| Crystal | System | Method | Remark | Result |
|---|---|---|---|---|
| adsorbed RuO₃ on Al-terminated RuAl(100) carrying 16.7 pre-adsorbed O per nm² | surface cell area 1.07 nm² | RPBE//rev-vdW-DF2 | the same calculation in rev-vdW-DF2 missed its lab check on clean surfaces; the surface itself rearranges; the layer rearranges into a lower form than its reference; an adsorbed state may be short-lived; the layer has a lower arrangement that the search missed | adsorption energy (negative if bound) -1.10 eV; change in adsorption energy from the clean surface (positive if weaker) 4.22 eV |
| the gas-phase reaction TeCl2 + H2O → TeCl(OH) + HCl | - | ωB97M(2)//PBE0-D3(BJ) | not checked against measurements; the barrier from the reactants' complex may be much higher | activation enthalpy at 298 K (one step, from separated reactants) 53.1 kJ/mol |